First-principles data

[LAK on r²SCAN geometries] amorphous multicomponent oxide with In, Ga and Zn cations in a mole ratio of 2:3:1, Zn atom (bonded to 4 O; 3.94 Å from the defect) at an O vacancy holding one H (charge +1; as H on metal; the missing O was bonded to 3 In and 1 Ga; nearest metals In at 2.3 Å, In at 2.4 Å, Ga at 2.4 Å, In at 2.5 Å and Ga at 2.8 Å) (remark: such values missed their lab check; a learned potential made the glass): C_Q (e²qQ/h) of ⁶⁷Zn = 22.2 MHz
[B3LYP-D4/C-PCM] the first intermediate in the aqueous cleavage of the Ge-O bond of Ge(OH)3-OGe(OH)3 (a cluster model of GeO2) by HF, 2 further explicit waters, etchant at 1 mol/L, associative path; at this point: adduct: Ge–O distance to the leaving group = 1.862 Å, length of the new Ge-F bond = 1.884 Å, ∠(new bond, bond to LG) = 179 °